Computed values

According to LDA, the (11-20) surface of Cu6Zn (space group R-3) (10.1 Å film) has a work function of 4.78 eV. At the HSE12s level, the (10-10) surface of MgScGa (space group P63/mmc) (12.3 Å film) shows a work function of 3.94 eV. According to r²SCAN, the Va_Nb^{×} defect in monoclinic NbV2Ga2 (space group C2/m, monoclinic) (30-atom simulation cell) has an average outward relaxation of the first-neighbor shell around the defect of -0.055 angstrom and a maximum change in position of a host atom of 0.239 angstrom. At the GGA-PBEsol level, the v_Cu^{×} defect (site 1 of 5) in orthorhombic ScZrCu10 (space group Pmmm, orthorhombic) (24-atom simulation cell) shows an average DOS within approximately ±0.4 eV of the Fermi level of 0.634 states/eV per atom. According to HSE06, BaMgSnAs2 (space group Cmc21) (remark: doubtful: it includes the strain energy of another functional's geometry) has a formation enthalpy of -0.75 eV atom⁻¹. According to HSE06, the v_Si^{×} defect in tetragonal YNiCuSi2 (space group I-4m2, tetragonal) (25-atom simulation cell) has an average DOS within approximately ±0.4 eV of the Fermi level of 0.356 states/eV per atom. At the GGA-PBEsol level, the (001) surface of ZrSnO4 (space group C2/c) (7.6 Å film) shows a calculated lowest direct band-gap energy E_dir of 2.484 eV. According to PET-MAD-S 1.6 (machine-learned potential), the (110) tetragonal Ga2GeTe surface (space group I-42d, tetragonal) (t_film = 16.8 Å) has a surface energy per unit area of 0.61 J m-2.